First-principles data

Calculations on interstitial As in cubic GaAl₃As₄ (P4̄3m) with r2SCAN with HSE06 band edges (remark: further charges may be stable) yield a (−1/+1) thermodynamic transition level above the valence band edge of 1.08 eV and a (−1/+1) thermodynamic transition level below the conduction band edge of 0.82 eV.